Calculated properties

reaction Ru(PhEt)(chd)* → Ru(cyclo[C(CHCH3)CHCHCHCHCH])(chd)* + H* on Ru(0001) precovered with 0.6 PhEt per nm², 1.59 nm² cell, PhEt: ethylbenzene, chd: 1,3-cyclohexadiene by harmonic transition-state theory on RPBE//rev-vdW-DF2 (remark: may be too fast, as any rise to the separated fragments isn't counted; the reactant is unbound in this method, so this means little) -> log₁₀ of the forward rate constant k<sub>f</sub> (s⁻¹) at 200 °C 9.3, log₁₀ of the forward rate constant k<sub>f</sub> (s⁻¹) at 300 °C 10.0, log₁₀ of the forward rate constant k<sub>f</sub> (s⁻¹) at 400 °C 10.5
MoO<sub>2</sub>Br* dissociation to MoOBr* + O* at the (111) surface of molybdenum by harmonic transition-state theory on RPBE//rev-vdW-DF2 -> log₁₀ of the forward rate constant k<sub>f</sub> (s⁻¹) at 200 °C 5.8, log₁₀ of the forward rate constant k<sub>f</sub> (s⁻¹) at 300 °C 7.1, log₁₀ of the forward rate constant k<sub>f</sub> (s⁻¹) at 400 °C 8.0, log10(k<sub>rev</sub>/s⁻¹) at 300 °C, per site at unit coverages 10.2